Calculated properties

Within DFT-HSE06, AgCuO2 (silver copper oxide) (C2/m) is found to have a calculated band gap of 0.9 eV.
Within DFT-r2SCAN, Cs2ScInF6 (cesium scandium indium fluoride) (Fm-3m) is found to have a calculated band gap of 4.4 eV.
Within DFT-HSE06, RbCaAlF6 (rubidium calcium aluminum fluoride) (F-43m) is found to have a calculated band gap of 9.5 eV.
Co4BaGeO7 (F-43m) was studied in r2SCAN+U, where its calculated band gap equals 0.9 eV.